{"compound": "HfZrTiSnS8", "space_group": "P2/m", "method": "LDA", "remark": "doubtful: it includes the strain energy of another functional's geometry", "mixing enthalpy with respect to P2/m HfZrSn₂S₈ and P2/m HfZrTi₂S₈ [meV/atom]": 8.081}